Computed values

compound; space group; case; method; remark; result
Nb3W4Mo4; -; (100) slab, about 14 Å thick (on the ordered crystal's own axes); HSE; -; calculated energy gap 0.00 eV
NaN3; R-3m; neutral O interstitial, 32-atom cell, N-rich; r2SCAN+D3(BJ)-ATM; doubtful: it includes the strain energy of another functional's geometry; E_f 0.10 eV
Hg3SSe2; Cmc21; -; SOGGA; -; volume per atom 27.4 Å³/atom
MnAl; -; (100) slab, about 8 Å thick (on the ordered crystal's own axes), with Sn for the outermost Al; optB86b-vdW+SOC; -; net magnetization 1.20 μB per atom